Simulation summary

GaF3(01-12) surface with one added formula unit of GaF3, ligand transfer F* + Hhfac → hfac* + HF, which hands hfac to the added Ga atom (originally bonded to 6 F), 2.01 nm² cell
functional: r2SCAN+rVV10
remark: a surface atom is also pulled from its site
zero-point correction to the reaction energy (from the separated reactants to the separated products): -0.12 eV

Ge(111), with one H on each top Ge atom, etch step (*Ge)2GeH2 → the surface without it + GeH2(g) (GeH2 leaving; once the site has reacted with 1 H2), 1.25 nm² cell
functional: r2SCAN+rVV10
remark: includes the relief of any strain from the step before
zero-point correction to the reaction energy (to the separated products): -0.17 eV

α-cristobalite SiO2(101) surface with 4.9 single silanol groups/nm², reaction O-SiHCl2* + O → O-SiCl2* + OH (hydrogen abstraction by a radical; following O-H* + SiHCl3 → O-SiHCl2* + HCl; the grafted Si is bonded to one O of the surface), 1.63 nm² cell
functional: r2SCAN+rVV10
remark: other bonds change too
zero-point correction to the reaction energy (from the separated reactants to the separated products): 0.02 eV

Si0.5Ge0.5(100)(2×1) with two H per dimer (one on each atom), etch step (*Ge)(*Si)(*SiH)GeH + F2(g) → (*Si)(*SiH)GeHF + *GeF (F2 breaking the Ge-Ge back bond), at the Ge that starts bonded to H at 1.54, Si at 2.40, Si at 2.46 and Ge at 2.44 Å, whose 2.44 Å bond breaks, 1.22 nm² cell
functional: r2SCAN+rVV10
remark: one random arrangement of the alloy
zero-point correction to the reaction energy (from the separated reactants to the product): 0.04 eV

bare CuO(111) surface, ligand transfer O* + SF4 → O-SF3* + F*, which hands F to a top Cu atom (originally bonded to 3 O), 1.39 nm² cell
functional: r2SCAN+rVV10
remark: r2SCAN+rVV10 distorts this crystal's cell
zero-point correction to the reaction energy (from the separated reactants to the product): 0.01 eV

bare GaSb(110) surface, etch step (*Sb)2(*SbBr)GaBr → the surface without it + GaBr(g) (GaBr leaving; once the site has reacted with 1 Br2), 1.58 nm² cell
functional: r2SCAN+rVV10
zero-point correction to the reaction energy (to the separated products): -0.04 eV

amorphous Si3N4 with 4.3 F and 4.3 NH per nm², etch step (*N)2SiF2 + F2(g) → (*N)SiF3 + *NF (F2 breaking the Si-N back bond; once the site has reacted with 1 HF), at the Si that starts bonded to F at 1.58, F at 1.58, N at 1.72 and N at 1.74 Å, whose 1.74 Å bond breaks, 1.16 nm² cell
functional: r2SCAN+rVV10
remark: its edge-sharing tetrahedra may be unusually reactive; one patch of a glass that a learned potential made; one site of one small amorphous model; the surface is metastable, as it has a lower form
zero-point correction to the reaction energy (from the separated reactants to the product): 0.05 eV

unpassivated Cu(110) surface, reaction SiH2Cl2 → SiH2Cl* + Cl* (dissociative adsorption), 1.08 nm² cell
functional: r2SCAN+rVV10
remark: other bonds change too
zero-point correction to the reaction energy (from the separated reactants to the product): -0.07 eV